{"compound": "HfN", "space_group": "Fm-3m", "system": "in tension along [110], other stresses relaxed", "method": "r²SCAN", "remark": "past the first instability in r2SCAN", "ε_trans along [001] at ε_axial = +20% [%]": -3.4, "ε_trans along [001] at ε_axial = +22.5% [%]": -3.7, "ε_trans along [001] at ε_axial = +25% [%]": -4.2, "ε_trans along [001] at ε_axial = +27.5% [%]": -4.6, "ε_trans along [001] at ε_axial = +30% [%]": -5.0, "ε_trans along [001] at ε_axial = +32.5% [%]": -5.3}
{"compound": "otherwise H-terminated 3C-SiC(001)-(2×1) surface", "system": "reaction C2H4(g) → C2H4* (addition to dangling bonds; one C atom bonds to each site) at the two atoms of one dimer (bare Si and bare Si), 1.52 nm² simulation cell", "method": "r²SCAN+rVV10", "ΔZPE of reaction (separated reactants → product) [eV]": 0.11}
{"compound": "diplatinum silicide", "space_group": "I4/mmm, #139", "method": "PBEsol + non-self-consistent spin-orbit coupling on rescaled r²SCAN geometries", "bulk electronic density of states at E_F [states/(eV atom)]": 0.263}
{"compound": "GeSe in non-crystalline form", "system": "reaction Ge-Se + HF → Ge-F + H-Se of one molecule with one Ge-Se bond, at a representative 2.4 Å Ge–Se bond, attacked Ge coordinated by 4 Se, leaving Se by 2 Ge, Ge–Se–Ge angle 98°, before adsorption of the molecule", "method": "r²SCAN+rVV10", "remark": "a learned potential made the glass", "QTAIM charge of the attacked Ge center [e]": 0.94, "Bader charge q(Se) of the leaving atom [e]": -0.54}
{"compound": "InGaZnO4", "space_group": "P2/m", "system": "N on O's site next to Si on Ga's site, with its cations ordered, on the O site with 2 Ga + 2 Zn neighbours at a mean 2.03 Å, net spin 1 μB at charge +3 and 0 μB at charge +2", "method": "r²SCAN", "remark": "the pair isn't bound at some charges; one charge would lose its carrier to a band", "ΔQ in the one-dimensional configuration coordinate diagram (+3/+2) [amu^½ Å]": 3.81, "maximum ionic displacement between the +3 and +2 charge states [angstrom]": 0.36}
{"compound": "hydroxylated (-111) surface of monoclinic HfO2, with 2.3 terminal and 2.3 bridging OH per nm²", "system": "one impact of a neutral 50 eV Ar atom, incident along the normal, aimed at a point 0.1 Å from the highest Hf atom, on a line that passes 1.78 Å from O 0.7 Å below the top and 0.10 Å from Hf 1.7 Å below the top, slab at 0 K, at the moment of the greatest force on the projectile", "method": "RPBE on r²SCAN geometries", "remark": "not checked against measurements; the pseudopotentials make the closest collision's repulsion too high; one trajectory, not a mean", "potential energy V (zero for the slab at rest with the projectile far away) [eV]": 41.57}
{"compound": "bulk ZrF4", "space_group": "C2/c", "system": "etch reaction ZrF4(s) + 2 CH3COOH(g) → ZrF2(CH3COO)2(g) + 2 HF(g)", "method": "rev-vdW-DF2//r²SCAN+rVV10", "remark": "only r2SCAN+rVV10 has a lab check's verdict", "overall reaction energy per atom removed [eV]": 2.20}
{"compound": "2×1-reconstructed (100) face of germanium with one hydrogen atom chemisorbed on every dimer atom", "system": "band of the Ge-H stretch of GeH bonded to three Ge (one mode per cell) at the reacting site before the step Ge-H* + Hf(NEtMe)4 → Ge-NEtMe* + HfH(NEtMe)3, slab model with a cell area of 1.3 nm²", "method": "r²SCAN+rVV10", "mean bond distance of the stretching bonds [angstrom]": 1.541, "Cartesian interatomic force constant along the bond [eV/Å²]": 15.0}
{"compound": "osmium monosilicide", "space_group": "Pm-3m, #221", "system": "suspended (100)-oriented film, 1.03 nm in thickness,, 7 atomic layers, Si-terminated on both sides, T = 300 K, transport along [010]", "method": "PBEsol on rescaled r²SCAN geometries", "remark": "not checked against measurements; functionals differ widely on its moments", "G_ball/W [G₀/nm]": 12.5, "G_ballistic/A [×10¹⁵ S/m²]": 0.941, "area-normalized ballistic conductance relative to bulk": 2.12, "ratio of electrical conductivity to that of the bulk for a common constant relaxation time": 0.830}
{"compound": "sphalerite-structure GaN:(Zn,Sn) with 4.17 at.% Zn and 4.17 at.% Sn relative to all cations", "system": "zero external stress, random alloy modelled by one Ga44Zn2Sn2N48 SQS", "method": "LDA", "remark": "not checked against measurements", "cell length a [angstrom]": 4.479}
{"compound": "Hf(CH3O)(MeCp)(CH3) adsorbed on Si-terminated HfSi(210) (axes b < c < a)", "method": "RPBE//rev-vdW-DF2", "remark": "the same calculation in rev-vdW-DF2 missed its lab check", "energy of formation from Hf(s), CH4(g), H2O(g) and H2(g) [eV]": 6.28}
{"compound": "non-crystalline In–Ga–Zn oxide with [In]:[Ga]:[Zn] = 1:1:4", "system": "Zn atom (neighbours O at 1.92, 1.95, 1.99 and 2.12 Å; nearest metal Ga at 2.87 Å; 2.28 Å from the defect) at an O vacancy with one H 2.2 Å away (charge 0; as H on metal; the missing O was bonded to 4 Zn; the metals nearest to the vacant site are Zn at 1.5 Å, Zn at 2.3 Å, Zn at 2.9 Å, Zn at 3.1 Å and Zn at 3.2 Å)", "method": "HSE06 on r²SCAN geometries", "remark": "a learned potential made the glass; it may ionize in a larger cell; this form is never the stable one in HSE06", "s-projected atomic spin population (PAW sphere) [electrons]": 0.004, "on-site p spin magnetisation within the PAW radius [electrons]": 0.005, "d component of the site-projected spin magnetisation (PAW sphere) [electrons]": 0.006}
{"compound": "aqueous-phase scission of the molybdenum–oxygen bond in MoO2(OH)-OMoO2OH (a molecular model for MoO3) by the Cl⁻ ion", "system": "3 additional explicit H₂O, etchant at 1 mol L⁻¹, path starting with binding of the new group at the metal center", "method": "LC-ωPBE-D3(BJ)/SMD//B3LYP-D4", "remark": "this method missed its lab check; the vibrations don't confirm a saddle; the metal has fewer neighbors than in many solids, so may react far more easily than its film; the metal may hold too few waters; ωB97M-V's barriers on metals are below measured ones; forms with a further bridge, which can be much lower, were left out", "largest free energy barrier at 25 °C measured from the reactants or any preceding minimum [kJ mol⁻¹]": 40.1, "log10 of the reaction rate per bond in 1/s from the Eyring equation at 25 °C with 1 M etchant": 5.8}
{"compound": "a 6-atom Ni cluster on α-cristobalite SiO2(101) with 2.4 OSiMe3 and 2.4 OH per nm²", "system": "lowest form found, unreacted with the surface", "method": "r²SCAN+rVV10", "remark": "this method missed its lab check; may include a change of the surface itself; an atom lies within the surface; includes the cost of raising sunken adatoms to the surface; rests on an intact structure that is metastable against reacting with the surface", "energy released per atom when isolated adatoms aggregate into the cluster (positive if exothermic) [eV]": 1.17, "adatom detachment energy (one atom, final state an isolated adatom) [eV]": 1.54}
{"compound": "Al(CH3)3 adsorbed on the Mo(110) surface precovered with 8.0 × 10^14 Cl atoms/cm²", "system": "periodic surface cell of 1.12 square nanometres", "method": "RPBE//rev-vdW-DF2", "remark": "the same calculation in rev-vdW-DF2 missed its lab check on clean surfaces; an adsorbed state may be short-lived; it binds differently on the clean surface", "adsorption energy difference from the bare surface (positive if weaker) [eV]": 0.78}
{"compound": "Mg-substituted Pbca Hf0.5Zr0.5O2 (3.12% of cation sites) carrying both compensating (1.56%) and uncompensated (1.56%) vacancies on the O sublattice", "system": "zero external stress, random alloy modelled by one Zr16Hf15MgO62 SQS", "method": "HSE06 on r²SCAN+rVV10 geometries", "remark": "not checked against measurements", "energy relative to the polar orthorhombic Pca2_1 phase [meV per formula unit]": -6.4}
{"compound": "fifth transition state in the aqueous cleavage of the Si-N bond of Si(NHSiH3)(NH2)2-NHSiH3 (a cluster model of silicon nitride) by two HF", "system": "3 further explicit waters, etchant at 1 mol/L, its parts already together, associative path; at this point: H transfer", "method": "B3LYP-D4/C-PCM", "length of the Si–N bond to the leaving group [angstrom]": 1.967, "unsigned wavenumber of the imaginary mode [1/cm]": 989}
{"compound": "interstitial H in amorphous In-Sn-Zn oxide (In:Sn:Zn = 4:1:1)", "system": "150-atom sample no. 3", "method": "r²SCAN", "remark": "a learned potential made the glass; not checked against measurements; the RPA puts such levels lower in energy", "E_CBM − ε(+1/-1) for the lowest-energy site at each q (hydride only at q = -1) [eV]": -1.51}
{"compound": "interstitial H near the interface of nitrided SiO2 on Si0.75Ge0.25(110) strained to Si", "system": "5.1 Å from interface 2 in a-SiO2, bonded to 1 O for q = +1 and to 1 Si for q = -1", "method": "HSE06", "remark": "one site in one model; its depth differs with its charge; this method missed its lab check; includes rebonding", "ΔQ = (Σ m_i ΔR_i²)^½ between charge states +1 and -1 [amu^½ Å]": 8.6}
{"compound": "a-GaZnO (Ga:Zn = 1:1)", "system": "Ga atom (bonded to 4 O at 1.84 to 1.89 Å), pristine, quenched model 5", "method": "HSE06 on r²SCAN geometries", "remark": "such values missed their lab check; a learned potential made the glass", "nuclear quadrupole coupling constant C_Q of ⁷¹Ga [MHz]": 36.4}
{"compound": "single Nb atom adsorbed on monolayer WS2", "method": "PBEsol", "remark": "the same calculation in r2SCAN+rVV10 missed its lab check on metal adatoms; the adatom is metastable, as it's lower once it enters or rearranges the surface", "ΔE_ads from the free atom (negative = exothermic) [eV]": -2.681}
{"compound": "a-InZnO (In:Zn = 1:1)", "system": "O atom (bonded to 3 In and 1 Zn; 3.12 Å from the defect) at interstitial H (charge +1; as a hydroxyl; nearest metals Zn at 2.2 Å, In at 2.6 Å, In at 2.7 Å, In at 2.7 Å and In at 2.9 Å)", "method": "HSE06 on r²SCAN geometries", "remark": "such values missed their lab check; a learned potential made the glass", "¹⁷O quadrupole coupling C_Q (eQV_zz/h) [MHz]": -1.95}
{"compound": "copper dialuminide", "space_group": "I4/mcm, #140", "system": "(H(i) + V(Al)) complex", "method": "RPBE", "remark": "not checked against measurements", "E_f − E_f,min for H sites, Cu-rich limit bounded by zero native defect formation energy [eV]": 0.78, "E_f − E_f,min for H sites, Al-rich limit bounded by zero native defect formation energy [eV]": 1.15, "ΔE_f relative to the most stable H site (midpoint chemical potentials) [eV]": 0.97}
{"compound": "non-crystalline In–Ga–Zn oxide with [In]:[Ga]:[Zn] = 2:3:1", "system": "O atom (bonded to 1 In, 1 Ga and 2 Zn at 1.87 to 2.38 Å), pristine, quenched model 4", "method": "r²SCAN", "remark": "such values missed their lab check; a learned potential made the glass", "¹⁷O quadrupole coupling C_Q (eQV_zz/h) [MHz]": -2.65, "EFG asymmetry parameter η": 0.56}
{"compound": "a-InZnO (In:Zn = 1:5)", "system": "O atom (neighbours Zn at 1.88 Å (which has 4 O), Zn at 1.94 Å (4 O), Zn at 2.02 Å (4 O), In at 2.15 Å (6 O)), melt-quench model no. 4, without defects, 1 eV smearing, energy calibration from the experimental ZnO peak position", "method": "r²SCAN with a full core hole", "remark": "such values missed their lab check; a learned potential made the glass", "O K-edge XANES onset energy at σ = 0.25 Mb [eV]": 532.29, "centroid energy of the O K-edge absorption spectrum between 528 and 548 eV [eV]": 538.74, "O K-edge NEXAFS peak position (1st of 2) [eV]": 535.2, "absorption peak position E_peak at the O K edge (peak 2 of 2) [eV]": 537.8}
{"compound": "reaction TiCpNCl3* → TiCpCl3* + N* on N/Ti-terminated TiN(100)", "method": "harmonic transition-state theory on r²SCAN+rVV10//rev-vdW-DF2", "remark": "the same calculation in rev-vdW-DF2 missed its lab check on barriers; no saddle was found on the path", "decadic logarithm of the forward rate coefficient in s⁻¹ at 200 °C": -15.6, "decadic logarithm of the forward rate coefficient in s⁻¹ at 300 °C": -10.5, "decadic logarithm of the forward rate coefficient in s⁻¹ at 400 °C": -6.9}
{"compound": "SiH3(NiPr2) on pristine cubic (bixbyite) In2O3(111)", "system": "coverage 0.56 per nm², reacted: its Si on 1 O, rearranged, and in the adsorbate 1 Si-H bond opened and 1 N-H bond formed, and in the surface 1 In-O bond opened", "method": "rev-vdW-DF2//r²SCAN+rVV10", "remark": "not checked against measurements; electrons probably enter the slab's conduction band, so it's sensitive to the cell and method; other products may be lower", "reactive chemisorption energy, gas-phase reference (negative = exothermic) [eV]": -3.39}
{"compound": "zinc oxide", "system": "(Cu(Zn) + N(O)) complex, charge -1, spin 1/2, about C3v symmetry, nucleus: N with 1 Cu at 1.87 Å and 3 Zn at 1.92 Å, part of the defect, 1.87 Å from the atom with the most spin", "method": "HSE06", "nitrogen-14 hyperfine interaction tensor eigenvalue closest to zero [MHz]": 11.2, "intermediate-magnitude principal value of the ¹⁴N hyperfine tensor [MHz]": 11.2, "¹⁴N hyperfine A-tensor eigenvalue with the largest absolute value [MHz]": 37.8, "core spin-polarisation contribution to the ¹⁴N Fermi contact term [MHz]": -8.52}
{"compound": "a shorted capacitor of polar (Pca21) Hf0.5Zr0.5O2 (001) between Ti-ended TiN(111) electrodes", "system": "8 cation planes thick, ordered alloy, rock-salt TiN strained to fit the film, abrupt single-domain model, polarization counted from cubic fluorite, with W in place of the metal of the electrode's first plane at its top interface", "method": "TASK on r²SCAN+rVV10 geometries", "remark": "not checked against measurements", "difference in average electron barrier height of the two interfaces (polarization up minus down) [eV]": 0.51}
{"compound": "F at the (11-24)[1-100] symmetric tilt grain boundary of hcp Ru", "system": "areal solute density 1/0.65 nm⁻²", "method": "r²SCAN", "remark": "not checked against measurements; the host has moments that may be an artifact", "surface segregation energy from a substitutional site in bulk Ru, solute at its most stable site on either fracture surface (negative if bound) [eV]": -5.64}
{"compound": "gaseous MnCp(CO)(PH3)", "system": "name: carbonyl(cyclopentadienyl)(phosphine)manganese", "method": "G0W0@ωB97X-D3(BJ)//ωB97X-D3(BJ)", "remark": "not checked against measurements; a ground state's spin is unsure", "binding energy of occupied level 13, counted from the highest, with levels of like energy grouped [eV]": 13.0, "binding energy of occupied level 14, counted from the highest, with levels of like energy grouped [eV]": 13.7, "binding energy of occupied level 15, counted from the highest, with levels of like energy grouped [eV]": 14.2, "binding energy of occupied level 16, counted from the highest, with levels of like energy grouped [eV]": 14.2, "binding energy of occupied level 17, counted from the highest, with levels of like energy grouped [eV]": 14.2, "binding energy of occupied level 18, counted from the highest, with levels of like energy grouped [eV]": 14.3}
{"compound": "beta-silicon nitride", "space_group": "P63/m, #176", "system": "(Al(Si) + C(Si)) complex, minimum-energy configuration at every charge state", "method": "DD-r²SCAN", "remark": "its two charges lie on unlike sites or axes; not checked against measurements", "transition level ε(0/−1) measured from the VBM [eV]": 1.93, "pressure coefficient of ε(0/-1) − E_V [meV/GPa]": -38, "∂(E_CBM − ε(0/-1))/∂P [meV/GPa]": 52}